ωB97M-V//ωB97X-D3(BJ) run on electron-impact polar dissociation of P(CF3) gas to P⁻ + CF3⁺ (remark: not checked against measurements) finished: thermochemical threshold Eth(0 K) = 10.86 eV
scalar-relativistic LDA run on an isolated pair of neutral Si and Nb atoms, lowest electronic state found, relative to the separate atoms (remark: not checked against measurements) finished: interatomic potential energy U(r) at r = 1.1 Å = 65.74 eV, interatomic potential energy U(r) at r = 1.2 Å = 40.81 eV, interatomic potential energy U(r) at r = 1.3 Å = 24.99 eV, interatomic potential energy U(r) at r = 1.4 Å = 14.90 eV, interatomic potential energy U(r) at r = 1.5 Å = 8.332 eV, interatomic potential energy U(r) at r = 1.6 Å = 3.847 eV
a collision-limit estimate on ωB97M-V//PBE0-D3(BJ) with Lindemann falloff run on the gas-phase reaction W((CH3)3CN)2(N(CH3)2)2 → W((CH3)3CN)(N(CH3)2)2 + (CH3)3CN (remark: not checked against measurements; a species has a lower, rearranged form; the products need a change of spin) finished: log10 of the upper limit to the rate constant in s⁻¹ at 300 °C in 100 Pa of N2 = -25.6
HSE06 on r²SCAN geometries run on indium zinc oxide (amorphous, 1 In per 1 Zn), In atom (bonded to 5 O; 3.59 Å from the defect) at interstitial H (charge +1; as a hydroxyl; nearest metals In at 2.5 Å, In at 2.6 Å, In at 2.9 Å, In at 3.2 Å and Zn at 3.2 Å) (remark: such values missed their lab check, which had only other elements; a learned potential made the glass; includes a lasting rearrangement of the glass) finished: quadrupole coupling constant C_Q of ¹¹⁵In = -218 MHz